Calculated properties

SiO2 (space group I41/amd), at 4 GPa; non-SCC DFTB (tight binding); enthalpy relative to the P41212 structure 214.7 meV/atom